## third intermediate in the aqueous cleavage of the Si-N bond of Si(OH)3-NH2 (a cluster model of silicon nitride) by OH⁻ with N(CH3)4⁺, 3 further explicit waters, etchant at 1 mol/L, its parts already together, associative path; at this point: adduct
ωB97M-V/SMD//B3LYP-D4 results
Si(central)–N(leaving) Wiberg index: 0.35
net atomic charge of the silicon centre from intrinsic atomic orbitals: 1.82 e
q_IAO(leaving N): -0.76 e

## fourth transition state in the aqueous cleavage of the Si-N bond of Si(NHSiH3)2(OH)-NHSiH3 (a cluster model of silicon nitride) by HF with H3PO4, 3 further explicit waters, etchant at 1 mol/L, its parts already together, associative path; at this point: Si-O breaks
ωB97M-V/SMD//B3LYP-D4 results
Si(central)–N(leaving) Wiberg index: 0.74
net atomic charge of the silicon centre from intrinsic atomic orbitals: 1.79 e
q_IAO(leaving N): -1.19 e

## intermediate 1 for Si-N cleavage of Si(NH2)2(OH)-NHSiH3 (Si3N4 cluster model) by HCl in aqueous solution, 3 further explicit waters, etchant at 1 mol/L, its parts already together, associative path; at this point: adduct
ωB97M-V/SMD//B3LYP-D4 results
Si(central)–N(leaving) Wiberg index: 0.77
net atomic charge of the silicon centre from intrinsic atomic orbitals: 1.79 e
q_IAO(leaving N): -1.19 e

## first TS on the Si–N cleavage pathway for F⁻ attack on the SiCN model cluster Si(OH)3-N(CH3)2 in aqueous solution, 3 further explicit waters, etchant at 1 mol/L, associative path; at this point: Si-F forms
ωB97M-V/SMD//B3LYP-D4 results
Si(central)–N(leaving) Wiberg index: 0.44
net atomic charge of the silicon centre from intrinsic atomic orbitals: 1.82 e
q_IAO(leaving N): -0.48 e
forming-bond Si–F Wiberg index: 0.20

## second TS in the aqueous Si-N bond-breaking reaction between HF and the Si(OH)3-NHBH2 cluster model of SiBN, 3 further explicit waters, etchant at 1 mol/L, associative path; at this point: Si-N breaks and H transfer
ωB97M-V/SMD//B3LYP-D4 results
Si(central)–N(leaving) Wiberg index: 0.47
net atomic charge of the silicon centre from intrinsic atomic orbitals: 1.90 e
q_IAO(leaving N): -0.92 e

## fourth intermediate in the aqueous cleavage of the Si-N bond of Si(NH2)3-NH2 (a cluster model of silicon nitride) by water (helped by H2PO4⁻), 3 further explicit waters, etchant at 1 mol/L, associative path; at this point: adduct
ωB97M-V/SMD//B3LYP-D4 results
Si(central)–N(leaving) Wiberg index: 0.70
net atomic charge of the silicon centre from intrinsic atomic orbitals: 1.70 e
q_IAO(leaving N): -1.06 e

## second transition state in the aqueous cleavage of the Si-N bond of Si(NH2)3-NH2 (a cluster model of silicon nitride) by water (helped by ethylenediamine), 3 further explicit waters, etchant at 1 mol/L, associative path; at this point: H transfer
ωB97M-V/SMD//B3LYP-D4 results
Si(central)–N(leaving) Wiberg index: 0.52
net atomic charge of the silicon centre from intrinsic atomic orbitals: 1.70 e
q_IAO(leaving N): -0.90 e

## third intermediate in the aqueous cleavage of the Si-N bond of Si(NH2)2F-NHSiH3 (a cluster model of silicon nitride) by H2O2 (keeping its O-O bond), 3 further explicit waters, etchant at 1 mol/L, associative path; at this point: adduct
ωB97M-V/SMD//B3LYP-D4 results
Si(central)–N(leaving) Wiberg index: 0.73
net atomic charge of the silicon centre from intrinsic atomic orbitals: 1.81 e
q_IAO(leaving N): -1.17 e
WBI(Si–O, new bond): 0.68